Simulation summary

Calculations on an F atom (bonded to Xe; accepting an H bond from O) of intact adsorbed XeF2 on non-crystalline HfO2 carrying 6.7 OH per nm² of surface (at a coverage of 0.84/nm²) with r2SCAN+rVV10 (remark: one small patch, and a learned potential made the glass; at best metastable, as a reacted form is lower) yield an internuclear distance of the fluorine-xenon bond of 1.99 Å, a H···A distance as acceptor A in O–H···A of 1.93 Å and a vertical distance above the highest heavy atom of the adsorbate-free surface of 0.5 Å.
Calculations on the reaction O-H* + Si2Cl6 → O-SiCl3* + SiHCl3 (first ligand exchange; SiCl3 = trichlorosilyl) on α-cristobalite SiO2(101) surface with 4.9 single silanol groups/nm² (lateral cell size 1.63 nm²) with r2SCAN+rVV10 yield a Hirshfeld charge at the TS geometry of the H atom taking part in the reaction of 0.12 e, a post-reaction HOMO level of the slab relative to E_vac (any gaseous by-product removed) of -7.98 eV, a vacuum-referenced LUMO level of the slab after the step and desorption of any gaseous product of -1.47 eV and a Δμ_z per cell (z outward, surface after the step minus surface before, any gaseous product removed) of 0.16 e Å.
Calculations on polar Pca2₁ Hf0.5Zr0.5O2 with cation-site fractions of 12.5% Y and 12.5% Ta (stress-free, single Hf12Zr12Y4Ta4O64 special quasirandom structure, collective polarization reversal through the Pbcm intermediate with oxygen crossing the cation planes) with r2SCAN+rVV10 (remark: not checked against measurements) yield a polarization reversal barrier of 136.1 meV per formula unit, an end-point energy difference of the switching path (final minus initial) at fixed dopant arrangement of 0.1 meV per formula unit and a half the switched polarization along c of 67.5 μC/cm².
With harmonic transition-state theory on r2SCAN+rVV10//rev-vdW-DF2, we obtain for the reaction MoO2Br2* → MoO2Br* + Br* on Mo(110) precovered with 10.7 NH per nm² (1.12 nm² cell) (remark: the same calculation in rev-vdW-DF2 missed its lab check on clean surfaces' barriers; the layer rearranges into a higher form than its reference, and a lower one may exist; the barrier may be far too high, as the path may not begin at the reactant's lowest pose; the saddle has no imaginary mode on a rigid slab; may be too fast, as any rise to the separated fragments isn't counted) a decadic logarithm of the forward rate coefficient in s⁻¹ at 200 °C of 2.8, a decadic logarithm of the forward rate coefficient in s⁻¹ at 300 °C of 4.4 and a decadic logarithm of the forward rate coefficient in s⁻¹ at 400 °C of 5.5.
With optB88-vdW//rev-vdW-DF2, we obtain for the reaction (Cp)* → cyclo[CCHCHCHCH]* + H* on Si-terminated ZrSi2(021) (axes c < a < b) (remark: the same calculation in rev-vdW-DF2 missed its lab check) an activation energy from the adsorbed reactant of 1.09 eV.
Calculations on the second transition state in the aqueous cleavage of the Si-N bond of Si(NHSiH3)2(OH)-NHSiH3 (a cluster model of silicon nitride) by water (helped by ethylenediamine) (3 further explicit waters, etchant at 1 mol/L, associative path; at this point: H transfer) with B3LYP-D4/C-PCM yield an interatomic distance r(Si-N) for the bond to the departing group of 1.744 Å and a magnitude of the imaginary frequency ν‡ of 318 cm⁻¹.
Calculations on an O atom (bonded to 4 In; 3.62 Å from the defect) at an O vacancy (charge 0; the missing O was bonded to 4 In; nearest metals In at 1.6 Å, In at 2.0 Å, In at 2.2 Å, In at 2.6 Å and Ga at 3.7 Å) in amorphous indium gallium zinc oxide with an atomic ratio of In:Ga:Zn = 4:1:1 with LAK on r2SCAN geometries (remark: such values missed their lab check; a learned potential made the glass; it may ionize in a larger cell; the sign means little, as η is near 1) yield a ¹⁷O quadrupole coupling constant (C_Q) of -0.80 MHz.
With B2GP-PLYP-D3(BJ)//ωB97X-D3(BJ), we obtain for the gas-phase dissociative ionization e⁻ + CF3CH=CF2 → CF3CHCF⁺ (rearranged) + F + 2 e⁻ (parent molecule: 1,1,3,3,3-pentafluoropropene) (remark: this method's mean absolute error is over its lab check's limit) a minimum energy thermochemically required for the reaction at 0 K of 12.33 eV.
With rev-vdW-DF2, we obtain for EtCp adsorbed on Al/Ni-terminated NiAl(110) (remark: this method missed its lab check) a formation energy relative to CH4(g) and H2(g) of 6.43 eV.
Calculations on monoclinic (P21/c) Hf0.5Zr0.5O2 with Ti on 6.25% of the cation sites (stress-free, one quasi-random Hf15Zr15Ti2O64 cell) with DFT-PBEsol (remark: not checked against measurements) yield a min(a_pc, b_pc, c_pc) of 5.093 Å, a b_pc (a_pc ≤ b_pc ≤ c_pc) of 5.176 Å and a length of the longest pseudocubic cell edge of 5.272 Å.
With rev-vdW-DF2, we obtain for the reaction Ni(iPr-dad)2(g) + 2 SiH4(g) → NiSi2(s) + iPr-dad(g) + CH3CHCH2(g) + CH2CCH2(g) + 2 HCN(g) + 6 H2(g) (iPr-dad: 1,4-diisopropyl-1,4-diazabutadiene) (remark: this method missed its lab check, putting depositions too far uphill) an electronic contribution to the reaction energy of 5.06 eV, a free energy of reaction, ΔG_r, at 200 °C and a partial pressure of 1 bar for each gas of -1.52 eV, a free energy of reaction, ΔG_r, at 300 °C and a partial pressure of 1 bar for each gas of -2.70 eV and a free energy of reaction, ΔG_r, at 400 °C and a partial pressure of 1 bar for each gas of -3.89 eV.
With PBEsol on r2SCAN+rVV10 geometries, we obtain for a freestanding ZrO2 membrane with (-101) faces and 8 cation layers, derived from the monoclinic P21/c polymorph (HCl adsorbed on both faces, 1 per 35 Å² on each) (remark: not checked against measurements; sensitive to the arrangement of H) an unsigned vacuum potential jump ΔV_vac between opposite faces of 0.00 eV.
With DFT-r2SCAN, we obtain for antipolar Pbca HfO2 co-doped with 12.5% La and 6.25% Ge on the cation sublattice and charge-compensated by 3.12% vacancies on the O sublattice (σ = 0, single SQS configuration, Hf26La4Ge2O62) (remark: not checked against measurements; the polar phase is strongly distorted) a total energy relative to the ferroelectric orthorhombic phase (Pca21) of 3.0 meV per formula unit.
With DFT-PBEsol, we obtain for a single Cu adatom on Cu(111) with Ni in a quarter of its top layer (remark: the same calculation in r2SCAN+rVV10 missed its lab check on metal adatoms; the added element's arrangement is assumed) an E_ad, free-atom reference (negative for exothermic adsorption) of -3.197 eV.
With DFT-HSE06, we obtain for interstitial O in amorphous InGaZnO4 (at a site where it rests at charge 0 as a peroxide ion, with O bonded to Ga at 1.94 Å, In at 2.21 Å, and O bonded to In at 2.10 Å, Zn at 2.17 Å) (remark: a learned potential made the glass; not checked against measurements, and a related check on crystals missed; a single hole may be bound too weakly; one site in one model) an E_c − ε(0/-) of 0.91 eV, an E_c − ε(-/2-) of 1.58 eV, an ε(0/-) − E_v of 1.47 eV and an ε(-/2-) − E_v of 0.80 eV.
With r2SCAN+rVV10, we obtain for an isolated Co adatom on the bare RuAl(110) surface (remark: this method missed its lab check on barriers; the program warned about an electronic state; the slab's magnetism may be an artefact) an adatom migration barrier for hopping in the most favorable direction of 0.607 eV.
With DFT-HSE06, we obtain for the H-vacancy pair (H_{i}–V_{Ga}) in CuAu-I ordered In0.5Ga0.5As (chemically ordered alloy, most stable configuration at every charge state) (remark: not checked against measurements) an ε(0/-) − E_v of 0.06 eV, a pressure dependence of the (0/-1) level above E_V, d(E_T − E_V)/dP of -16 meV/GPa and a linear pressure coefficient of E_CBM − ε(0/-1) of 120 meV/GPa.
Calculations on N diffusion along the Σ5 (210)[001] symmetric tilt grain boundary in fcc Rh with DFT-r2SCAN (remark: this method missed its lab check) yield a substitutional N energy relative to the most stable N site there of 0.45 eV and a relative stability of the N interstitial (energy above the lowest-energy N state there) of 0.00 eV.
With RPBE//rev-vdW-DF2, we obtain for SiH3F* → SiH3* + F* on W(110) (remark: not checked against measurements) a reaction energy with each species adsorbed separately of 0.42 eV.
With LAK, we obtain for Zr9Pt11 in I4/m, no. 87 (r2SCAN lattice parameters and atomic positions) a resistivity–mean free path product for transport along a, constant-λ approximation of 26.0 ×10⁻¹⁶ Ω m², a resistivity–mean free path product for transport along c, constant-λ approximation of 19.8 ×10⁻¹⁶ Ω m² and a product of bulk resistivity and electron mean free path ρ_0λ (constant λ, conductivity averaged over directions) of 23.5 ×10⁻¹⁶ Ω m².
With r2SCAN+rVV10, we obtain for wurtzite Al0.75Sc0.25N with La on 16.7% of the cation sites (stress-free, one quasi-random Al28Sc12La8N48 cell) an average AIM (Bader) charge of Al of 2.48 e, an average AIM (Bader) charge of La of 1.80 e, an average AIM (Bader) charge of Sc of 1.88 e and an average AIM (Bader) charge of N of -2.21 e.
Calculations on the H-N pair (H_{i}–N_{O}) in hafnon (hafnium orthosilicate) (charge +1, spin 1/2, about C1 symmetry, nucleus: Si with 3 O at 1.60 to 1.61 Å and 1 N at 1.75 Å, 1.75 Å from the atom with the most spin) with r2SCAN on HSE06 geometries (remark: this charge is never the stable one; the isotropic part lacks core polarization) yield a ²⁹Si isotropic hyperfine coupling constant of 28.9 MHz and an anisotropic part b of the silicon-29 hyperfine interaction (where A∥ = a + 2b) of -0.23 MHz.
Calculations on substitutional Te (Te_{Si}) in diamond cubic elemental silicon (charge 0, atom: Si with 3 Si at 2.34 Å and 1 Te at 2.64 Å, 2.6 Å from the defect) with r2SCAN ΔSCF (remark: such values missed their lab check; one k-point can split like atoms by about 0.3 eV; the frozen core may make Si's shifts 10 to 20% too large; less sure, as charge may have moved towards the hole) yield a Si 2p core-level shift relative to the perfect crystal of 0.28 eV and a core-hole screening component of the silicon 2p XPS chemical shift vs. the defect-free crystal of -0.39 eV.
With HSE06 on r2SCAN geometries, we obtain for an In atom (neighbours O at 2.07, 2.13, 2.16, 2.17 and 2.22 Å; nearest metal Ga at 2.97 Å; 5.39 Å from the defect) at an O vacancy holding one H (charge 0; as H on metal; the missing O was bonded to 2 Ga and 1 Zn; nearest metals Zn at 1.4 Å, Ga at 1.9 Å, Ga at 2.3 Å, Zn at 3.1 Å and Zn at 3.7 Å) in amorphous indium gallium zinc oxide with an atomic ratio of In:Ga:Zn = 1:3:2 (remark: not checked against measurements; a learned potential made the glass; this method's Ga and In couplings were 30 to 70% too small in two measured radicals; the isotropic part lacks core polarization; this form is never the stable one in HSE06) a ¹¹⁵In isotropic hyperfine coupling constant of 35.7 MHz, a smallest-magnitude eigenvalue of the In-115 hyperfine matrix of 33.4 MHz, a principal ¹¹⁵In hyperfine coupling constant of intermediate magnitude of 33.5 MHz and a largest-magnitude eigenvalue of the In-115 hyperfine matrix of 40.3 MHz.